Calculated properties

According to HISS, the (0001) surface of YAgSSe (R-3m) (10.9 Å film) has a calculated smallest direct gap of 2.987 eV.
At the r2SCAN+SOC level, BaPd2Sb2 (P4/nmm) shows a density of states within about 0.2 eV of the Fermi level of 0.511 states/eV per atom.
According to DFT-HSE06, the intermetallic Ir2Ni(001) surface (#62) (t_film = 11.8 Å) has a calculated band gap of 0.0 eV.
At the DFT-r2SCAN level, Hf_Pt in L12 TiPt3 (1-in-24 replacement) shows a lattice constant a of 3.936 Å, a mean distance from the doped site to its 12 nearest neighbours of 2.815 Å and a change in volume per atom of 1.174 %.
At the WC level, a neutral Si vacancy (next to 1 Ge, 4 Si, 3 Ta and 2 Ti) in Ti2Ta2Ge3Si5 (C2) (24-atom cell, from the pure elements) (remark: doubtful: it includes the strain energy of another functional's geometry) shows a formation energy of 2.3 eV.
At the DFT-PBEsol level, CaPtGeSi2 (#107) shows a density of states within about 0.4 eV of the Fermi level of 0.282 states/eV per atom.
At the DFT-PBEsol level, Au_Si in alpha-quartz SiO2 (#154) (8.33% Au substitution) shows a net spin moment of the cell of 1 μB and a largest spin moment on one atom of 0.203 μB.
At the DFT-HSE06 level, neutral V_Ag (4-fold site) in Ag3As2O8 (#2) (26 atoms/cell) shows a density of states within about 0.4 eV of the Fermi level of 0.177 states/eV per atom.
At the DFT-HSE06 level, the intermetallic Ti2Ni3(001) surface (#63) (t_film = 4.3 Å) shows a density of states within about 0.2 eV of the Fermi level of 0.637 states/eV per atom.
According to DFT-PBEsol, neutral La_i in LaAgOSe (#129) (32 atoms/cell) has a calculated widest gap near the Fermi level of 1.724 eV and a calculated gap between filled and empty levels of 0.000 eV.
According to CHGNet 0.3.0 (machine-learned potential), LiInSe2 (lithium indium selenide) (#166) has a volume of 22 Å³/atom.
According to GFN1-xTB (tight binding), ordered Sn0.25Ge0.25Si0.5C (#82) has a volume of 12 Å³/atom.
At the DFT-HSE06 level, Pb_Sn in intermetallic Ba5Ga5Sn (#187) (1-in-4 replacement) (remark: doubtful) shows a density of states within about 0.4 eV of the Fermi level of 0.268 states/eV per atom.
According to HSE12s, the KH2N(010) surface (#18) (t_film = 10.5 Å) has an ionization potential of 3.9 eV.
According to DFT-HSE06, Cu_Pd in intermetallic PdAu3Ag5Sn3 (#156) (1-in-4 replacement) has a density of states within about 0.4 eV of the Fermi level of 0.294 states/eV per atom.
According to MGGAC, intermetallic RhCo3 (#166) has a density of states within about 0.4 eV of the Fermi level of 0.786 states/eV per atom, a spin polarisation near the Fermi level of -60.37 % and a largest spin moment on one atom of 2.138 μB.
At the PET-OMat-S (machine-learned potential) level, the intermetallic Sc2Au4ZnGa(11-20) surface (#166) (t_film = 6.9 Å) shows a surface energy of 1.0 J/m2.
According to DFT-HSE06, RbCuMnTe2 (rubidium copper manganese telluride) (#22) has a lattice constant a of 6.239 Å, a lattice constant b of 6.236 Å, a lattice constant c of 15.45 Å, a density of 5.075 g/cm³, a mean distance to the nearest neighbour of 2.962 Å and a mean distance from Te to its 4 nearest neighbours of 2.744 Å.
According to DFT-HSE06, Sb_Te in Hg3Se2Te (#25) (1-in-4 replacement) (remark: doubtful: it includes the strain energy of another functional's geometry) has a substitution energy of 1.3 eV.
At the DFT-r2SCAN level, neutral C_i in Ba2Al7Ge (barium aluminum germanide) (#115) (40 atoms/cell) shows a largest shift of a host atom of 0.299 Å.
At the DFT-HSE06 level, a neutral Te-on-Zr antisite in a sheet of ZrTeS4 (36-atom cell, from the pure elements) (remark: doubtful: it includes the strain energy of another functional's geometry) shows a formation energy of 5.8 eV.
At the DFT-HSE06 level, the (0001) facet of Ba3MnN3 (barium manganese nitride) (#176) (t_film = 10.9 Å) shows a magnetic moment of 0.1 μB/atom.
According to DFT-HSE06, the intermetallic HfCu4Zn4(110) surface (#139) (t_film = 11.9 Å) (remark: doubtful: it includes the strain energy of another functional's geometry) has a surface energy of 1.1 J/m2.
At the vdW-DF-C09 level, P_O in calcite CaCO3 (1-in-24 replacement) shows a net spin moment of the cell of 1 μB and a largest spin moment on one atom of 0.719 μB.